When Ag₂HgSiTe₂Se₂ (C2) is calculated with r²SCAN+rVV10, the average Bader volume of Ag is 23.4 Å3, the average Bader volume of Hg is 28.1 Å3, the average Bader volume of Si is 12.5 Å3, the average Bader volume of Te is 36.1 Å3 and the average Bader volume of Se is 30.7 Å3.

We ran DFT (r2SCAN) on CdAs₂O₆ (P3̄1m) and found that its average Bader volume of Cd is 14.3 Å3, its average Bader volume of As is 5.8 Å3 and its average Bader volume of O is 12.3 Å3.

We ran DFT (r2SCAN) on Ti₃Ru₄Ge (Pmmm) and found that its average Bader volume of Ti is 8.9 Å3, its average Bader volume of Ru is 18.3 Å3 and its average Bader volume of Ge is 13.3 Å3.

We ran r²SCAN+U on SrLaFeVO6 (P1) and found that its average Bader volume of Sr is 15.2 Å3, its average Bader volume of La is 17.5 Å3, its average Bader volume of Fe is 7.2 Å3, its average Bader volume of V is 6.7 Å3 and its average Bader volume of O is 12.0 Å3.

When CsYbTe₄ (P4/nbm) is calculated with r²SCAN+rVV10, the average Bader volume of Cs is 40.7 Å3, the average Bader volume of Yb is 16.9 Å3 and the average Bader volume of Te is 39.8 Å3.

When Ca₂Pt₃Si (R3̄m) is calculated with DFT (r2SCAN), the average Bader volume of Ca is 12.4 Å3, the average Bader volume of Pt is 22.8 Å3 and the average Bader volume of Si is 14.2 Å3.

When SrIrPt (Imma) is calculated with DFT (r2SCAN), the average Bader volume of Sr is 16.1 Å3, the average Bader volume of Ir is 21.0 Å3 and the average Bader volume of Pt is 21.0 Å3.

When Sc₄Ti₂C₃S₃ (C2/c) is calculated with DFT (r2SCAN), the average Bader volume of Sc is 9.6 Å3, the average Bader volume of Ti is 9.1 Å3, the average Bader volume of C is 16.4 Å3 and the average Bader volume of S is 21.9 Å3.

When C₂₀H₁₆ClNO (P1̄) is calculated with r²SCAN+rVV10, the average Bader volume of C is 10.3 Å3, the average Bader volume of H is 5.9 Å3, the average Bader volume of O is 16.7 Å3, the average Bader volume of N is 12.3 Å3 and the average Bader volume of Cl is 31.9 Å3.

When CrNi₁₄Cu (P4/mmm) is calculated with DFT (r2SCAN), the average Bader volume of Cr is 9.7 Å3, the average Bader volume of Ni is 10.8 Å3 and the average Bader volume of Cu is 10.5 Å3.

We ran DFT (r2SCAN) on NiAu2Zn4 (I4/mmm) and found that its average Bader volume of Ni is 13.6 Å3, its average Bader volume of Au is 19.9 Å3 and its average Bader volume of Zn is 13.4 Å3.

We ran DFT (r2SCAN) on Ba₆Au₂Al (Immm) and found that its average Bader volume of Ba is 37.9 Å3, its average Bader volume of Au is 41.9 Å3 and its average Bader volume of Al is 60.1 Å3.

When ScRh₂PtB (P4/mmm) is calculated with DFT (r2SCAN), the average Bader volume of Sc is 10.3 Å3, the average Bader volume of Rh is 17.3 Å3, the average Bader volume of Pt is 19.7 Å3 and the average Bader volume of B is 5.7 Å3.

We ran r²SCAN+U on ZnGaVO₄ (C2/m) and found that its average Bader volume of Zn is 10.8 Å3, its average Bader volume of Ga is 6.9 Å3, its average Bader volume of V is 7.8 Å3 and its average Bader volume of O is 12.0 Å3.

We ran DFT (r2SCAN) on AgCo₂Te₄ (Fd3̄m) and found that its average Bader volume of Ag is 24.1 Å3, its average Bader volume of Co is 12.4 Å3 and its average Bader volume of Te is 28.9 Å3.

When Li₂BeI₄ (I4̄2m) is calculated with r²SCAN+rVV10, the average Bader volume of Li is 4.1 Å3, the average Bader volume of Be is 2.7 Å3 and the average Bader volume of I is 54.7 Å3.

We ran DFT (r2SCAN) on CaY2Au4In (R-3m) and found that its average Bader volume of Ca is 12.6 Å3, its average Bader volume of Y is 15.2 Å3, its average Bader volume of Au is 28.0 Å3 and its average Bader volume of In is 21.0 Å3.

When Sr₂CoNpO₆ (P2₁/c) is calculated with r²SCAN+U, the average Bader volume of Sr is 16.3 Å3, the average Bader volume of Co is 9.0 Å3, the average Bader volume of Np is 13.6 Å3 and the average Bader volume of O is 13.5 Å3.

We ran r²SCAN+rVV10 on Rb₄NaTl₃I₈ (R3̄m) and found that its average Bader volume of Rb is 30.3 Å3, its average Bader volume of Na is 11.4 Å3, its average Bader volume of Tl is 34.1 Å3 and its average Bader volume of I is 58.5 Å3.

We ran DFT (r2SCAN) on RbCuC₂ (P4₂/mmc) and found that its average Bader volume of Rb is 31.1 Å3, its average Bader volume of Cu is 28.5 Å3 and its average Bader volume of C is 19.4 Å3.

We ran DFT (r2SCAN) on ordered Hf₀.₅Ti₁.₅Al (P3̄m1) and found that its average Bader volume of Hf is 18.8 Å3, its average Bader volume of Ti is 13.6 Å3 and its average Bader volume of Al is 22.0 Å3.

When RbIn₂SnBr₅ (Cmc2₁) is calculated with r²SCAN+rVV10, the average Bader volume of Rb is 28.8 Å3, the average Bader volume of In is 32.8 Å3, the average Bader volume of Sn is 23.8 Å3 and the average Bader volume of Br is 41.0 Å3.

We ran r²SCAN+rVV10 on RbTbZnTe₃ (Cmcm) and found that its average Bader volume of Rb is 29.0 Å3, its average Bader volume of Tb is 18.0 Å3, its average Bader volume of Zn is 16.4 Å3 and its average Bader volume of Te is 46.6 Å3.

When Co₂AlGe (P4/mmm) is calculated with DFT (r2SCAN), the average Bader volume of Co is 14.2 Å3, the average Bader volume of Al is 5.4 Å3 and the average Bader volume of Ge is 12.7 Å3.

When Y2ScAg2 (P4/mbm) is calculated with DFT (r2SCAN), the average Bader volume of Y is 18.1 Å3, the average Bader volume of Sc is 21.0 Å3 and the average Bader volume of Ag is 33.7 Å3.

We ran DFT (r2SCAN) on NdTa₃O₉ (P2₁/m) and found that its average Bader volume of Nd is 16.1 Å3, its average Bader volume of Ta is 9.1 Å3 and its average Bader volume of O is 13.8 Å3.

We ran DFT (r2SCAN) on MgWNi₆ (P4/mmm) and found that its average Bader volume of Mg is 4.8 Å3, its average Bader volume of W is 13.2 Å3 and its average Bader volume of Ni is 12.5 Å3.

We ran DFT (r2SCAN) on Ti₃PtN (Pm3̄m) and found that its average Bader volume of Ti is 9.5 Å3, its average Bader volume of Pt is 28.5 Å3 and its average Bader volume of N is 10.8 Å3.

We ran DFT (r2SCAN) on LaPt2Ga2 (P4/nmm) and found that its average Bader volume of La is 21.1 Å3, its average Bader volume of Pt is 24.2 Å3 and its average Bader volume of Ga is 14.0 Å3.

When LiAgMgBr₄ (Imma) is calculated with r²SCAN+rVV10, the average Bader volume of Li is 3.9 Å3, the average Bader volume of Ag is 24.2 Å3, the average Bader volume of Mg is 6.0 Å3 and the average Bader volume of Br is 36.2 Å3.

When SrCaTiO4 (I4mm) is calculated with DFT (r2SCAN), the average Bader volume of Sr is 15.9 Å3, the average Bader volume of Ca is 12.5 Å3, the average Bader volume of Ti is 6.5 Å3 and the average Bader volume of O is 14.0 Å3.

We ran r²SCAN+rVV10 on C5H6OS (P21/c) and found that its average Bader volume of C is 10.7 Å3, its average Bader volume of H is 6.5 Å3, its average Bader volume of O is 13.6 Å3 and its average Bader volume of S is 23.9 Å3.